Relaxed structures from a DFT study of interstitial La at the perfect screw dislocation in Si (Fd-3m)

They can include metastable forms and reference structures, such as a clean host or a free molecule. Learned potentials proposed many of the starting structures, and made any amorphous part.

The defect in the dipole's cell (LaSi576, charge +1), relaxed in r2SCAN:
577
Lattice="20.3435 -18.8596 1.9249 19.8426 18.8596 -1.9245 0 0 15.3992" pbc="T T T"
Si 28.89 9.817 -0.952
Si 13.284 8.969 -0.708
Si 26.657 9.071 -0.735
Si 13.279 6.612 -0.636
Si 15.504 9.771 -0.56
Si 24.412 13.014 -0.574
Si 17.762 5.874 -0.464
Si 24.434 5.926 -0.526
Si 19.974 9.038 -0.494
Si 22.194 9.846 -0.533
Si 15.505 12.129 -0.531
Si 22.191 12.204 -0.483
Si 19.979 6.683 -0.449
Si 17.723 12.932 -0.448
Si 17.788 3.52 -0.321
Si 17.704 15.287 -0.314
Si 19.915 16.104 -0.29
Si 13.568 -0.456 0.046
Si 26.673 -0.386 0.043
Si 15.733 0.358 -0.033
Si 39.055 0.385 0.005
Si 19.847 18.455 -0.044
Si 32.447 0.32 0.072
Si 5.599 0.442 0.083
Si 24.641 -3.508 0.395
Si 13.504 -2.814 0.359
Si 30.455 -0.85 0.353
Si 5.487 2.785 0.359
Si 34.523 3.474 0.418
Si 26.863 -2.707 0.541
Si 11.319 -3.703 0.645
Si 28.716 0.589 0.621
Si 32.294 2.667 0.582
Si 7.719 3.507 0.607
Si 11.308 -6.022 0.721
Si 7.712 5.881 0.7
Si 29.16 -6.674 0.832
Si 30.006 6.68 0.864
Si 30.019 9.039 0.928
Si 9.055 -6.683 1.046
Si 9.927 6.647 1.045
Si 9.929 9.01 0.961
Si 31.398 -5.96 1.164
Si 31.367 -3.596 1.23
Si 27.75 6.021 1.181
Si 12.17 9.738 1.187
Si 25.542 9.856 1.236
Si 12.204 2.675 1.347
Si 27.689 3.705 1.33
Si 14.412 5.835 1.333
Si 25.545 12.22 1.299
Si 6.765 -2.663 1.379
Si 16.632 6.642 1.436
Si 23.317 6.711 1.408
Si 16.628 8.998 1.382
Si 23.316 9.068 1.375
Si 18.848 9.803 1.429
Si 14.389 12.903 1.387
Si 4.546 -3.484 1.501
Si 33.588 -2.805 1.525
Si 14.426 3.48 1.486
Si 21.099 5.905 1.483
Si 18.844 12.158 1.47
Si 21.059 12.967 1.464
Si 10.288 -0.55 1.605
Si 18.907 2.734 1.638
Si 25.523 2.785 1.56
Si 21.116 3.549 1.619
Si 21.033 15.321 1.605
Si 33.613 -0.461 1.913
Si 23.315 -0.389 1.929
Si 2.195 0.416 1.906
Si 12.408 0.352 1.883
Si 18.977 0.383 1.9
Si 25.477 0.427 1.863
Si 16.774 -0.435 1.951
Si 6.68 -0.339 2.028
Si 35.796 0.36 1.967
Si 19.16 -16.124 2.188
Si 21.371 -15.306 2.205
Si 21.274 -3.545 2.208
Si 16.831 -2.787 2.184
Si 21.35 -12.951 2.334
Si 19.089 -6.704 2.338
Si 21.307 -5.898 2.347
Si 14.619 -3.591 2.289
Si 23.483 -2.73 2.255
Si 35.671 2.705 2.286
Si 4.363 3.574 2.285
Si 16.885 -12.221 2.38
Si 23.569 -12.148 2.407
Si 16.877 -9.863 2.427
Si 23.57 -9.79 2.438
Si 19.099 -9.06 2.382
Si 14.633 -5.946 2.421
Si 14.659 -13.023 2.48
Si 25.801 -6.626 2.508
Si 10.156 -2.773 2.513
Si 12.414 -9.09 2.628
Si 25.79 -8.983 2.573
Si 12.417 -6.741 2.632
Si 28.05 -3.485 2.561
Si 31.144 3.518 2.612
Si 28.039 -5.856 2.692
Si 8.814 2.865 2.654
Si 31.152 5.876 2.716
Si 8.713 0.56 2.934
Si 28.89 9.838 2.908
Si 7.935 -5.864 3.038
Si 28.711 0.666 3.034
Si 11.061 5.842 3.038
Si 32.525 -6.777 3.099
Si 30.261 -2.728 3.116
Si 13.293 8.961 3.147
Si 26.654 9.098 3.145
Si 7.947 -3.495 3.156
Si 28.892 2.961 3.173
Si 11.062 3.478 3.181
Si 13.292 6.609 3.222
Si 26.641 6.749 3.159
Si 24.427 5.941 3.334
Si 15.51 9.77 3.292
Si 22.191 9.84 3.315
Si 15.511 12.126 3.32
Si 24.409 13.001 3.266
Si 34.718 -3.601 3.441
Si 17.755 5.867 3.386
Si 19.974 6.677 3.399
Si 19.97 9.033 3.355
Si 22.188 12.197 3.365
Si 17.728 12.93 3.405
Si 3.398 -2.717 3.483
Si 15.563 2.697 3.474
Si 17.778 3.511 3.528
Si 24.421 3.587 3.474
Si 17.705 15.284 3.538
Si 36.933 -2.793 3.555
Si 22.219 2.769 3.571
Si 19.914 16.104 3.565
Si 3.244 -0.378 3.82
Si 36.93 -0.443 3.832
Si 26.698 -0.337 3.773
Si 15.609 0.355 3.831
Si 22.254 0.419 3.829
Si 19.865 18.453 3.844
Si 13.383 -0.46 3.932
Si 20.076 -0.407 3.855
Si 5.409 0.436 3.897
Si 32.506 0.367 3.875
Si 39.119 0.383 3.859
Si 22.496 -16.094 4.103
Si 18.041 -15.34 4.148
Si 17.947 -3.573 4.125
Si 20.155 -2.758 4.102
Si 30.379 -0.541 4.133
Si 24.637 -3.491 4.237
Si 13.493 -2.804 4.209
Si 5.474 2.794 4.21
Si 18.015 -12.985 4.283
Si 24.689 -12.932 4.334
Si 20.234 -12.178 4.27
Si 20.224 -9.822 4.309
Si 22.447 -9.019 4.348
Si 15.756 -6.726 4.334
Si 22.44 -6.66 4.295
Si 17.974 -5.927 4.256
Si 26.859 -2.671 4.348
Si 34.532 3.493 4.267
Si 13.543 -12.231 4.449
Si 15.761 -9.081 4.368
Si 24.663 -5.853 4.388
Si 32.311 2.687 4.415
Si 26.912 -12.152 4.503
Si 13.542 -9.88 4.508
Si 26.914 -9.798 4.513
Si 11.261 -3.524 4.46
Si 7.659 3.682 4.493
Si 11.268 -5.898 4.558
Si 7.671 6 4.565
Si 29.155 -6.691 4.674
Si 30.012 6.676 4.704
Si 29.145 -9.049 4.755
Si 9.933 9.017 4.809
Si 30.021 9.035 4.774
Si 9.052 -6.66 4.906
Si 9.924 6.66 4.889
Si 31.404 -6.015 4.984
Si 31.401 -3.686 5.016
Si 27.777 5.965 5.05
Si 12.173 9.74 5.035
Si 25.525 9.885 5.095
Si 6.774 -2.695 5.201
Si 12.214 2.646 5.227
Si 27.759 3.619 5.154
Si 14.411 5.825 5.194
Si 16.629 8.996 5.235
Si 23.31 9.073 5.229
Si 25.53 12.236 5.158
Si 14.39 12.902 5.234
Si 4.552 -3.501 5.34
Si 14.434 3.464 5.348
Si 21.092 5.909 5.337
Si 16.632 6.637 5.29
Si 23.308 6.716 5.264
Si 18.851 9.802 5.282
Si 18.847 12.159 5.323
Si 21.066 12.97 5.316
Si 33.589 -2.81 5.361
Si 25.555 2.803 5.394
Si 8.69 0.531 5.454
Si 18.901 2.735 5.49
Si 21.108 3.554 5.475
Si 21.042 15.326 5.455
Si 6.57 -0.371 5.735
Si 33.659 -0.45 5.706
Si 18.97 0.385 5.741
Si 25.585 0.452 5.668
Si 16.781 -0.436 5.763
Si 23.393 -0.375 5.764
Si 2.218 0.414 5.813
Si 35.831 0.356 5.785
Si 12.303 0.322 5.878
Si 19.174 -16.127 6.034
Si 16.827 -2.786 6.028
Si 21.383 -15.314 6.052
Si 14.617 -3.593 6.137
Si 21.281 -3.536 6.059
Si 23.492 -2.718 6.103
Si 35.687 2.696 6.117
Si 4.36 3.572 6.142
Si 21.358 -12.959 6.183
Si 16.889 -12.21 6.231
Si 19.103 -9.052 6.234
Si 19.093 -6.697 6.191
Si 21.312 -5.891 6.197
Si 14.668 -13.011 6.333
Si 23.576 -12.157 6.257
Si 16.881 -9.854 6.279
Si 23.567 -9.801 6.287
Si 25.787 -6.66 6.348
Si 14.635 -5.947 6.263
Si 25.794 -9.022 6.415
Si 12.411 -6.726 6.436
Si 28.01 -3.516 6.378
Si 8.822 2.754 6.362
Si 31.124 3.491 6.444
Si 12.411 -9.081 6.451
Si 28.013 -5.882 6.526
Si 10.166 -2.882 6.507
Si 30.356 -0.586 6.623
Si 31.138 5.861 6.56
Si 10.268 -0.577 6.783
Si 28.889 9.829 6.753
Si 32.53 -6.779 6.94
Si 7.918 -5.857 6.898
Si 30.259 -2.905 6.879
Si 11.043 5.844 6.882
Si 7.918 -3.493 7.036
Si 28.891 2.824 7.035
Si 11.03 3.476 7.004
Si 26.636 6.765 6.98
Si 13.284 8.968 7.002
Si 26.65 9.105 6.982
Si 13.279 6.61 7.071
Si 15.504 9.77 7.143
Si 24.413 13.013 7.131
Si 17.763 5.875 7.241
Si 24.431 5.941 7.181
Si 19.974 9.039 7.21
Si 22.194 9.847 7.171
Si 15.504 12.129 7.171
Si 22.191 12.205 7.22
Si 34.718 -3.601 7.275
Si 3.416 -2.72 7.328
Si 15.581 2.7 7.335
Si 24.44 3.586 7.314
Si 19.98 6.683 7.255
Si 17.722 12.932 7.255
Si 36.928 -2.794 7.404
Si 22.232 2.77 7.416
Si 17.789 3.521 7.386
Si 17.701 15.287 7.387
Si 19.911 16.104 7.413
Si 32.37 0.309 7.581
Si 3.376 -0.378 7.692
Si 20.081 -0.403 7.703
Si 26.592 -0.392 7.658
Si 36.899 -0.446 7.68
Si 15.737 0.36 7.676
Si 22.286 0.419 7.665
Si 39.08 0.384 7.71
Si 19.839 18.454 7.673
Si 13.571 -0.453 7.751
Si 5.599 0.441 7.787
Si 28.681 0.576 7.76
Si 22.493 -16.093 7.966
Si 18.051 -15.34 7.991
Si 17.946 -3.565 7.974
Si 20.158 -2.754 7.952
Si 18.019 -12.987 8.128
Si 20.236 -12.181 8.115
Si 22.436 -6.668 8.144
Si 17.97 -5.921 8.107
Si 24.628 -3.513 8.081
Si 13.506 -2.811 8.061
Si 5.487 2.785 8.061
Si 34.529 3.462 8.092
Si 24.691 -12.933 8.194
Si 20.225 -9.826 8.156
Si 15.756 -9.08 8.219
Si 22.446 -9.023 8.196
Si 15.75 -6.724 8.186
Si 24.658 -5.87 8.231
Si 26.845 -2.707 8.193
Si 32.313 2.634 8.209
Si 13.53 -12.226 8.294
Si 11.321 -3.698 8.346
Si 7.718 3.508 8.308
Si 26.905 -12.136 8.402
Si 13.528 -9.861 8.354
Si 26.907 -9.788 8.389
Si 11.31 -6.016 8.422
Si 7.712 5.882 8.401
Si 29.147 -6.693 8.514
Si 30.017 6.683 8.547
Si 29.142 -9.051 8.605
Si 30.024 9.041 8.625
Si 9.057 -6.674 8.749
Si 9.927 6.65 8.746
Si 9.927 9.014 8.662
Si 31.392 -6.009 8.814
Si 31.39 -3.678 8.852
Si 27.745 3.705 8.936
Si 27.765 6.025 8.875
Si 12.161 9.761 8.889
Si 12.203 2.677 9.049
Si 14.41 5.839 9.04
Si 25.541 9.865 8.953
Si 25.545 12.226 9.01
Si 6.765 -2.663 9.081
Si 16.631 6.644 9.138
Si 23.317 6.715 9.115
Si 16.626 9.001 9.085
Si 23.316 9.072 9.08
Si 18.847 9.805 9.132
Si 14.38 12.911 9.085
Si 4.546 -3.484 9.204
Si 33.575 -2.838 9.195
Si 25.572 2.805 9.239
Si 14.424 3.482 9.191
Si 21.101 5.906 9.189
Si 18.841 12.16 9.173
Si 21.058 12.968 9.167
Si 10.287 -0.549 9.304
Si 18.915 2.734 9.345
Si 21.125 3.55 9.327
Si 21.03 15.322 9.307
Si 33.513 -0.482 9.458
Si 23.37 -0.377 9.644
Si 35.739 0.33 9.613
Si 2.19 0.415 9.617
Si 12.406 0.354 9.584
Si 18.986 0.385 9.617
Si 25.547 0.448 9.553
Si 16.781 -0.434 9.66
Si 6.68 -0.339 9.731
Si 19.163 -16.126 9.887
Si 21.373 -15.307 9.907
Si 21.284 -3.539 9.909
Si 16.835 -2.786 9.887
Si 21.351 -12.952 10.035
Si 19.093 -6.701 10.038
Si 21.313 -5.894 10.047
Si 14.622 -3.589 9.991
Si 23.498 -2.723 9.953
Si 35.656 2.678 9.964
Si 4.362 3.575 9.987
Si 16.886 -12.223 10.076
Si 23.569 -12.149 10.108
Si 16.879 -9.864 10.125
Si 23.568 -9.791 10.138
Si 19.101 -9.058 10.081
Si 14.636 -5.943 10.122
Si 14.663 -13.032 10.166
Si 25.794 -6.631 10.2
Si 28.027 -3.497 10.226
Si 10.156 -2.771 10.214
Si 28.812 0.571 10.182
Si 31.17 3.5 10.238
Si 12.418 -9.086 10.326
Si 25.789 -8.986 10.27
Si 12.42 -6.738 10.333
Si 28.032 -5.867 10.374
Si 30.759 -0.634 10.439
Si 8.813 2.867 10.355
Si 31.159 5.863 10.394
Si 8.713 0.562 10.634
Si 28.894 9.833 10.605
Si 7.936 -5.861 10.741
Si 30.284 -2.879 10.726
Si 28.939 2.859 10.747
Si 11.059 5.847 10.739
Si 32.507 -6.745 10.799
Si 7.948 -3.493 10.858
Si 11.06 3.482 10.881
Si 13.286 6.625 10.923
Si 26.659 6.721 10.86
Si 13.283 8.983 10.852
Si 26.664 9.08 10.852
Si 24.438 5.935 11.034
Si 15.505 9.779 10.993
Si 22.189 9.841 11.018
Si 15.502 12.137 11.021
Si 24.407 13.005 10.971
Si 34.708 -3.59 11.128
Si 17.755 5.868 11.087
Si 19.973 6.678 11.1
Si 19.969 9.034 11.056
Si 22.188 12.198 11.066
Si 17.721 12.937 11.105
Si 3.396 -2.717 11.185
Si 15.563 2.695 11.173
Si 17.778 3.512 11.228
Si 24.458 3.581 11.165
Si 17.695 15.292 11.238
Si 36.921 -2.788 11.254
Si 22.248 2.767 11.272
Si 19.906 16.106 11.265
Si 26.857 -0.334 11.442
Si 3.244 -0.377 11.526
Si 36.851 -0.439 11.524
Si 15.604 0.353 11.531
Si 22.305 0.418 11.547
Si 32.574 0.394 11.51
Si 19.841 18.455 11.539
Si 13.379 -0.461 11.632
Si 20.111 -0.405 11.565
Si 5.409 0.438 11.6
Si 39.065 0.378 11.562
Si 22.495 -16.095 11.806
Si 18.029 -15.353 11.846
Si 17.955 -3.572 11.826
Si 20.167 -2.756 11.805
Si 24.652 -3.483 11.935
Si 13.492 -2.805 11.909
Si 5.474 2.796 11.911
Si 18.008 -12.995 11.98
Si 24.69 -12.931 12.035
Si 20.229 -12.183 11.969
Si 20.224 -9.824 12.008
Si 22.448 -9.017 12.048
Si 15.759 -6.727 12.033
Si 22.447 -6.656 11.996
Si 17.978 -5.927 11.957
Si 26.887 -2.671 12.042
Si 34.542 3.478 11.964
Si 13.548 -12.24 12.135
Si 15.762 -9.084 12.066
Si 24.675 -5.849 12.087
Si 32.302 2.705 12.084
Si 26.913 -12.148 12.204
Si 13.543 -9.886 12.204
Si 26.915 -9.791 12.213
Si 11.26 -3.525 12.16
Si 7.659 3.686 12.194
Si 11.269 -5.9 12.258
Si 7.672 6.005 12.266
Si 29.148 -6.673 12.373
Si 30.026 6.658 12.385
Si 29.144 -9.037 12.454
Si 9.931 9.029 12.51
Si 30.022 9.022 12.469
Si 9.053 -6.663 12.606
Si 9.924 6.669 12.589
Si 31.384 -5.958 12.691
Si 31.39 -3.605 12.724
Si 27.817 5.883 12.726
Si 12.162 9.777 12.738
Si 27.814 3.497 12.838
Si 25.53 9.876 12.792
Si 6.773 -2.693 12.901
Si 12.212 2.646 12.925
Si 14.409 5.827 12.888
Si 16.627 8.999 12.932
Si 23.313 9.068 12.927
Si 25.532 12.23 12.857
Si 14.382 12.915 12.938
Si 4.552 -3.499 13.042
Si 14.432 3.465 13.044
Si 21.094 5.906 13.033
Si 16.629 6.64 12.987
Si 23.311 6.711 12.961
Si 18.848 9.805 12.98
Si 18.845 12.162 13.02
Si 21.064 12.972 13.014
Si 33.589 -2.813 13.065
La 29.929 0.615 13.09
Si 25.579 2.787 13.096
Si 8.692 0.532 13.153
Si 18.906 2.734 13.185
Si 21.116 3.552 13.167
Si 21.041 15.328 13.151
Si 6.573 -0.37 13.434
Si 18.969 0.382 13.431
Si 25.718 0.449 13.378
Si 33.532 -0.471 13.456
Si 16.78 -0.439 13.456
Si 23.48 -0.376 13.474
Si 2.202 0.415 13.51
Si 35.738 0.354 13.497
Si 12.299 0.322 13.576
Si 19.16 -16.13 13.735
Si 16.827 -2.789 13.725
Si 21.374 -15.317 13.752
Si 14.616 -3.597 13.835
Si 21.296 -3.532 13.76
Si 23.517 -2.719 13.81
Si 35.663 2.695 13.836
Si 4.359 3.574 13.841
Si 21.354 -12.96 13.883
Si 16.884 -12.218 13.929
Si 19.102 -9.054 13.934
Si 19.097 -6.697 13.891
Si 21.319 -5.889 13.898
Si 14.658 -13.019 14.029
Si 23.574 -12.155 13.957
Si 16.878 -9.859 13.978
Si 23.569 -9.799 13.987
Si 14.634 -5.951 13.961
Si 12.411 -9.09 14.148
Si 25.797 -9.015 14.117
Si 12.41 -6.732 14.134
Si 25.794 -6.651 14.055
Si 27.997 -3.501 14.098
Si 8.823 2.755 14.06
Si 28.023 -5.872 14.237
Si 10.165 -2.883 14.206
Si 31.105 3.508 14.205
Si 31.128 5.878 14.266
Si 10.266 -0.577 14.483
Si 7.919 -5.86 14.596
Si 30.229 -2.857 14.6
Si 11.043 5.846 14.579
Si 32.507 -6.729 14.658
Si 7.917 -3.495 14.735
Si 11.03 3.478 14.702
Si 26.65 6.717 14.655
Si 28.872 2.812 14.868
Si 34.71 -3.59 14.996
Si 3.414 -2.717 15.026
Si 15.58 2.698 15.028
Si 24.443 3.572 15.012
Si 36.922 -2.787 15.108
Si 22.231 2.765 15.109
Si 22.287 0.413 15.341
Si 3.375 -0.375 15.383
Si 20.079 -0.407 15.384
Si 36.862 -0.438 15.383
Si 20.157 -2.757 15.647
Si 22.49 -16.092 15.664
Si 18.037 -15.346 15.694
Si 17.944 -3.568 15.671
Si 18.01 -12.991 15.83
Si 20.23 -12.184 15.815
Si 22.44 -6.666 15.847
Si 17.968 -5.924 15.805
Si 24.691 -12.931 15.894
Si 20.224 -9.828 15.856
Si 15.754 -9.085 15.918
Si 22.446 -9.023 15.896
Si 15.748 -6.727 15.884
Si 24.664 -5.867 15.939
Si 13.53 -12.234 15.999
Si 26.907 -12.131 16.102
Si 13.524 -9.867 16.054
Si 26.912 -9.781 16.092
Si 29.147 -9.037 16.309
